With r2SCAN+rVV10, we obtain for monoclinic GeTe2 (C2/c, no. 15) a formation energy from the elements of 0.0 eV/atom.

With DFT-r2SCAN, we obtain for orthorhombic Sr2GaSnS5 (Cmc2_1, no. 36) a shortest Ga–S bond length of 2.23 Å, a shortest Sn–S bond length of 2.52 Å and a shortest Sr–S bond length of 2.99 Å.

Calculations on cubic ZnTa2N4 (Fd-3m, no. 227) with DFT-r2SCAN yield a B/G ratio of 1.74, a vl of 6.38 km/s, a sound velocity vT (shear mode) of 3.64 km/s, a mean sound speed of 4.04 km/s, a Debye characteristic temperature of 527 K and a minimum lattice thermal conductivity of 1.5 W m-1 K-1.

Calculations on tetragonal CeMn2Si2 (I4/mmm, no. 139) with DFT-r2SCAN yield a reflectivity at 450 nm of 48 %, a reflectivity at 550 nm of 49 %, a reflectivity at 633 nm of 49 % and a reflectivity at 650 nm of 48 %.

Calculations on monoclinic Ca6Si2NH (P2_1/c, no. 14) with DFT-r2SCAN yield an energy separation between the two highest valence bands of 0.01 eV.

Calculations on orthorhombic RbMgInO3 (Cmcm, no. 63) with DFT-HSE06 yield a calculated lowest direct bandgap of 3.58 eV and a calculated band gap in the presence of spin-orbit coupling of 3.58 eV.

With r2SCAN+rVV10, we obtain for monoclinic CaAgSn2Te4 (P2/m, no. 10) an imaginary part of the dielectric constant due to interband transitions at 0.5 eV of 15, an imaginary part of the dielectric constant due to interband transitions at 0.75 eV of 14, an imaginary part of the dielectric constant due to interband transitions at 1 eV of 8.6, an imaginary part of the dielectric constant due to interband transitions at 1.25 eV of 6.9, an imaginary part of the dielectric constant due to interband transitions at 1.5 eV of 6.4 and an imaginary part of the dielectric constant due to interband transitions at 2 eV of 10.

With DFT-r2SCAN, we obtain for triclinic Na6P4O10·4H2O (P-1, no. 2) an elastic constant C24 of 3.2 GPa, an elastic constant C25 of 1.0 GPa, an elastic constant C26 of 1.1 GPa, an elastic constant C34 of -7.8 GPa, an elastic constant C35 of -1.7 GPa and an elastic constant C36 of 3.8 GPa.

With r2SCAN+rVV10, we obtain for LiBaCeS3 (Cmcm) a calculated band gap of 0.3 eV.

With DFT-r2SCAN, we obtain for orthorhombic Ca2Co5C4 (Fmmm, no. 69) a net spin moment of 0.1 μ_B/atom.

With r2SCAN+rVV10, we obtain for monoclinic C12H14N2 (P2_1, no. 4) an electron effective mass of 2.90 m0.

With DFT-r2SCAN, we obtain for rhombohedral Mg4PdAg2Au (R-3m, no. 166) an occupation n_4d per Pd atom of 9.7, a centroid of the occupied Pd 4d PDOS (EF = 0) of -3.02 eV, an occupation n_4d per Ag atom of 9.9, a centroid of the occupied Ag 4d PDOS (EF = 0) of -5.45 eV, an occupation n_5d per Au atom of 9.8 and a centroid of the occupied Au 5d PDOS (EF = 0) of -5.07 eV.

With DFT-r2SCAN, we obtain for hexagonal LaPtP (P6_3/mmc, no. 194) a formation energy from the elements of -1.6 eV/atom.

With r2SCAN+U, we obtain for Cr3Nb(PO4)6 (R3) an average Bader volume per Cr atom of 6.6 Å^3, an average Bader volume per Nb atom of 8.7 Å^3, an average Bader volume per P atom of 2.8 Å^3 and an average Bader volume per O atom of 15.5 Å^3.

Calculations on cubic YPd3S4 (Pm-3n, no. 223) with DFT-r2SCAN yield an imaginary part of the dielectric constant due to interband transitions at 3 eV of 9.7 and an imaginary part of the dielectric constant due to interband transitions at 5 eV of 7.5.

With r2SCAN+rVV10, we obtain for trigonal Ni2Al2Se5 (P-3m1, no. 164) a formation energy relative to the convex hull of 23 meV atom⁻¹, a cohesive energy Ec of 4.11 eV/atom and a theoretical density of 4.99 g/cm^3.